First-principles data

1. Zr2TaCN in C2: r2SCAN density of states within about 0.2 eV of the Fermi level 0.320 states/eV per atom